Computed values

Formula & Case & Theory & Remark & ¹¹B isotropic HFCC [MHz] & ¹¹B anisotropic hyperfine constant b (A∥ = a + 2b) [MHz] & C$_{Q}$(¹¹B) [MHz] & Integrated spin magnetization in the atom's Voronoi volume [electrons] \\
\hline
h-BN & nearest-neighbor C$_\text{B}$–Mg$_\text{B}$ pair, at the measured lattice, charge -1, spin 1/2, about C1 symmetry, nucleus: B with 3 N at 1.38 to 1.51 Å, 2.59 Å from the atom with the most spin & PBEsol on HSE06 geometries & this charge is never the stable one & 2.03 & 2.12 & 3.08 & 0.035 \\